Calculated properties

Compound, System, Theory, Remark, Result
elementary step CH3OH* → CH3* + OH* over Ir(111) in the presence of 2.9 preadsorbed PF3 species per nm², supercell area of 1.03 nm², harmonic transition-state theory on optB88-vdW//rev-vdW-DF2, the same calculation in rev-vdW-DF2 missed its lab check on clean surfaces' barriers, "log10 of the forward rate constant in s⁻¹ (200 °C) -6.4; log10 of the forward rate constant in s⁻¹ (300 °C) -2.9; log10 of the forward rate constant in s⁻¹ (400 °C) -0.5; log10 of the backward rate constant in s⁻¹ (300 °C, per site at unit coverages) -4.0; log10 of the reaction probability per collision from the gas (300 °C, if the layer doesn't block it) -12.7"
reaction Rh(acac)(CO)2* → Rh(acac)(CO)* + CO* on Rh(111) precovered with 3.8 CO per nm², "1.57 nm² cell, acac: acetylacetonate", harmonic transition-state theory on r2SCAN+rVV10//rev-vdW-DF2, "the same calculation in rev-vdW-DF2 missed its lab check on clean surfaces' barriers; the slab's lower magnetic state isn't used; may be too fast, as any rise to the separated fragments isn't counted", "log10 of the forward rate constant in s⁻¹ (200 °C) 8.7; log10 of the forward rate constant in s⁻¹ (300 °C) 9.4; log10 of the forward rate constant in s⁻¹ (400 °C) 10.0; log10 of the reaction probability per collision from the gas (300 °C, if the layer doesn't block it) 0.0"
the reaction MoCl5* → MoCl4* + Cl* on Mo(321) precovered with 10.8 H per nm², 1.11 nm² cell, harmonic transition-state theory on rev-vdW-DF2, "this method missed its lab check on clean surfaces' barriers; it may split as it lands; the saddle has no imaginary mode on a rigid slab; the layer rearranges into a higher form than its reference, and a lower one may exist; may be too fast, as any rise to the separated fragments isn't counted; further bonds break past the saddle", log10 of the forward rate constant in s⁻¹ (200 °C) 10.0; log10 of the forward rate constant in s⁻¹ (300 °C) 10.5; log10 of the forward rate constant in s⁻¹ (400 °C) 10.8